Computed values

Within r²SCAN shifted to the HSE06 gap, KCaCuH4 (P21/m) is found to have a direct absorption edge (α = 1 μm⁻¹) of 3.85 eV, a calculated energy difference ΔE (absorption onset minus band gap) of 0.07 eV, a direct absorption edge (α = 10 μm⁻¹) of 4.20 eV, an α at 589 nm (direct transitions only) of 0.00 per μm and an ideal solar conversion efficiency of a 0.5 micron thick PV cell without phonon-assisted absorption of 0.1 %.

Within r²SCAN+rVV10 shifted to the HSE06 gap, Ag3Cr(NH3)6(CN)6·2H2O (P-1) is found to have a direct absorption edge (α = 1 μm⁻¹) of 4.29 eV, a calculated energy difference ΔE (absorption onset minus band gap) of 0.01 eV, a direct absorption edge (α = 10 μm⁻¹) of 4.36 eV, an α at 589 nm (direct transitions only) of 0.00 per μm and an ideal solar conversion efficiency of a 0.5 micron thick PV cell without phonon-assisted absorption of 0.0 %.

C14H26Cu2N4O10 (P-1, no. 2) was studied in r²SCAN+rVV10 shifted to the HSE06 gap, where its direct absorption edge (α = 1 μm⁻¹) equals 4.45 eV, its calculated energy difference ΔE (absorption onset minus band gap) equals 1.03 eV, its direct absorption edge (α = 10 μm⁻¹) equals 5.67 eV, its α at 589 nm (direct transitions only) equals 0.00 per μm and its ideal solar conversion efficiency of a 0.5 micron thick PV cell without phonon-assisted absorption equals 0.2 %.

Within r²SCAN shifted to the HSE06 gap, Rb2CaHf3O8 (R3m, no. 160) is found to have a direct absorption edge (α = 1 μm⁻¹) of 5.54 eV, a calculated energy difference ΔE (absorption onset minus band gap) of 0.09 eV, a direct absorption edge (α = 10 μm⁻¹) of 6.24 eV, an α at 589 nm (direct transitions only) of 0.00 per μm and an ideal solar conversion efficiency of a 0.5 micron thick PV cell without phonon-assisted absorption of 0.0 %.